Simulation summary

Within SG4, a mercury atom occupying a cadmium lattice site in CdCu2SiS2Se2 [No. 5] (1-in-4 replacement) (remark: doubtful: it includes the strain energy of another functional's geometry) is found to have a substitution energy of 0.7 eV.